DFT results

## YRh₂B₆ (No. 71)
r²SCAN results
V/N: 10.0 Å³/atom